Simulation summary

1. a-InGaZnO$_4$ at a low density of 5.53 g/cm³, Zn atom (bonded to 4 O; 3.27 Å from the defect) at an O vacancy holding one H (charge -1; as H on metal; the missing O was bonded to 1 In and 2 Zn; nearest metals Zn at 1.2 Å, In at 1.9 Å, Zn at 2.1 Å, Ga at 3.1 Å and Zn at 3.7 Å): LAK on r2SCAN geometries (remark: such values missed their lab check; a learned potential made the glass; metals trap two of the electrons, and in HSE06 such forms are almost never as stable as charge +1; includes a lasting rearrangement of the glass) ⁶⁷Zn quadrupole coupling constant (C_Q) 32.6 MHz